rev-vdW-DF2 run on PH on the Ni/Si-terminated NiSi(010) surface (b < a < c setting) finished: net Bader charge on the adsorbate = -0.85 e, work function change on adsorption (one adsorbate per 1.16 nm²) = -0.21 eV, highest harmonic wavenumber of the adsorbate = 2242 cm-1
rev-vdW-DF2 run on CH3CH(C)CH3 on the Al/Ni-terminated (110) surface of NiAl finished: net Bader charge on the adsorbate = -1.31 e, work function change on adsorption (one adsorbate per 0.94 nm²) = -0.43 eV, highest harmonic wavenumber of the adsorbate = 2998 cm-1
rev-vdW-DF2 run on MoCl adsorbed on Mo(110) precovered with 14.3 Si per nm², 1.12 nm² cell (remark: the surface itself rearranges) finished: net Bader charge on the adsorbate = -0.03 e, work function change on adsorption = 0.38 eV, highest harmonic wavenumber of the adsorbate = 330 cm-1
rev-vdW-DF2 run on AlH3(N(CH3)3) adsorbed on Al-terminated θ-CuAl2(001) precovered with 2.2 acac per nm², 1.83 nm² cell, acac: acetylacetonate (remark: the surface itself rearranges; the layer rearranges into a higher form than its reference, and a lower one may exist; the layer has a lower arrangement that the search missed) finished: net Bader charge on the adsorbate = -0.69 e, work function change on adsorption = -0.88 eV, highest harmonic wavenumber of the adsorbate = 3047 cm-1
r2SCAN+rVV10 run on acetic acid adsorbed on fluorinated wurtzite ZnO(10-10), with 11.9 F per nm², coverage 0.75 per nm², intact (remark: the surface is metastable, as it has a lower form) finished: net Bader charge on the adsorbate = 0.03 e, vacuum level shift on adsorption = -0.56 eV
r2SCAN+rVV10 run on C2H4 adsorbed on hydroxylated m-ZrO2(-111), 4.5 bridging OH nm⁻², coverage 0.75 per nm², intact finished: net Bader charge on the adsorbate = 0.02 e, vacuum level shift on adsorption = -0.08 eV
r2SCAN+rVV10 run on atomic N adsorbed on bare TiN(111), ending in Ti, coverage 1.08 per nm² (remark: the slab's magnetism is unchecked; the slab's magnetism is probably much exaggerated) finished: net Bader charge on the adsorbate = -1.50 e, work function change on adsorption = 0.05 eV, magnitude of the adsorbate's Hirshfeld spin moment = 0.01 μB
r2SCAN+rVV10 run on atomic H adsorbed on fluorinated bixbyite Y2O3(111), with 9.3 F per nm², coverage 0.52 per nm² (remark: a self-trapped state could be lower; the gap nearly closes, so it's sensitive to the cell and method; one of several forms of this termination) finished: net Bader charge on the adsorbate = 0.56 e, vacuum level shift on adsorption = -1.02 eV, magnitude of the adsorbate's Hirshfeld spin moment = 0.01 μB
rev-vdW-DF2 run on CH/Ru(0001) adsorption system finished: net Bader charge on the adsorbate = -0.51 e, work function change on adsorption (one adsorbate per 1.02 nm²) = -0.15 eV, highest harmonic wavenumber of the adsorbate = 2952 cm-1
rev-vdW-DF2 run on Al(acac) adsorbed on Al/Ir-terminated IrAl(110), acac: acetylacetonate finished: net Bader charge on the adsorbate = 1.26 e, work function change on adsorption (one adsorbate per 1.02 nm²) = -1.60 eV, highest harmonic wavenumber of the adsorbate = 3121 cm-1
rev-vdW-DF2 run on adsorbed SiH3 on Si-terminated NiSi2(111) finished: net Bader charge on the adsorbate = 0.10 e, work function change on adsorption (one adsorbate per 1.15 nm²) = -0.03 eV, highest harmonic wavenumber of the adsorbate = 2141 cm-1
r2SCAN+rVV10 run on SiH3(NiPr2) on the bare Ta-terminated θ-TaN(0001) surface, coverage 1.12 per nm², intact (remark: the surface is metastable, as it has a lower form; at best metastable, as a reacted form is lower in r2SCAN+rVV10) finished: net Bader charge on the adsorbate = -1.11 e, work function change on adsorption = -1.66 eV
r2SCAN+rVV10 run on MeOH adsorbed on GaN(0001), with OH on three in four of the top Ga atoms and H2O on the rest, coverage 0.95 per nm², intact (remark: the slab has an unscreened polarization field; the surface is metastable, as it has a lower form) finished: net Bader charge on the adsorbate = 0.00 e, vacuum level shift on adsorption = -0.37 eV
rev-vdW-DF2 run on OH adsorbed on Ni(111) finished: net Bader charge on the adsorbate = -0.53 e, work function change on adsorption (one adsorbate per 0.85 nm²) = -0.55 eV, highest harmonic wavenumber of the adsorbate = 3640 cm-1
r2SCAN+rVV10 run on atomic O adsorbed on α-cristobalite SiO2(101) with 2.4 OSiMe3 and 2.4 OH per nm², coverage 0.61 per nm² (remark: distant slab atoms move, so it may depend on the cell's size; one of several forms of this termination; at best metastable, as a reacted form is lower in r2SCAN+rVV10; a bond of the surface opens) finished: net Bader charge on the adsorbate = -0.85 e, vacuum level shift on adsorption = -0.04 eV, magnitude of the adsorbate's Hirshfeld spin moment = 0.00 μB
r2SCAN+rVV10 run on SiMe4 adsorbed on bare Si0.5Ge0.5(100), with buckled dimers (p(2×2)), coverage 0.82 per nm², intact (remark: one random arrangement of the alloy) finished: net Bader charge on the adsorbate = -0.01 e, vacuum level shift on adsorption = -0.26 eV